1. GaP:Te (F-43m, [Te] = 1.5×10²¹ cm⁻³, 6.25% of the P sublattice), periodic charge-neutral doping, pristine r2SCAN lattice constants: r2SCAN (remark: the same calculation in HSE06 missed its lab check) [m_opt(SOC) − m_opt(no SOC)]/m_opt(no SOC) for the rigid-band pristine host with the same number of electrons 0.0 %
2. Ge(111):H with one H per top Ge, etch step (*Ge)GeBr3 + Br(g) → *Ge• + GeBr4(g) (Br• breaking the last Ge-Ge back bond; once the site has reacted with 2 HBr), in-plane supercell area: 1.25 nm2: r²SCAN+rVV10 (remark: this method missed its lab check on barriers; a barrierless path may exist; its electronic state is in doubt; semilocal DFT tends to lower or remove radicals' barriers; without the halogen atom's spin-orbit coupling) ETS relative to the separated reactants 0.08 eV